HSE06 ΔSCF on r²SCAN geometries run on rutile tin(IV) oxide (space group No. 136), carbon at the oxygen position, charge +4, atom: Sn with 5 O at 1.99 to 2.36 Å and 1 C at 2.35 Å, 2.1 Å from the defect (remark: such values missed their lab check, which had only other elements; metastable, as the same atoms form a lower defect; a lower, rearranged state exists) finished: binding-energy shift of the Sn 3d photoemission peak from its position in the defect-free material = 1.50 eV
r²SCAN ΔSCF run on monoclinic HfO2 (space group P21/c), Mg on Hf's site next to Sn on Hf's site, charge 0, atom: Sn with 6 O at 2.02 to 2.22 Å, part of the defect (remark: such values missed their lab check, which had only other elements) finished: Sn 3d binding energy minus that of tin substituting for hafnium in charge state 0 = 0.24 eV, initial-state Sn 3d binding-energy shift with respect to the Sn_Hf defect with charge 0 = 0.24 eV, final-state contribution to the Sn 3d core-level shift relative to Sn on the Hf site in charge state 0 = 0.00 eV
HSE06 ΔSCF on r²SCAN geometries run on diamond cubic Si (space group Fd-3m), Se on Si's site next to Sn on Si's site, charge +2, atom: Sn with 3 Si at 2.53 Å and 1 Se at 2.74 Å, part of the defect (remark: such values missed their lab check, which had only other elements; one k-point can split like atoms by about 0.3 eV) finished: Sn 3d binding energy minus that of tin substituting for silicon in charge state 0 = 1.36 eV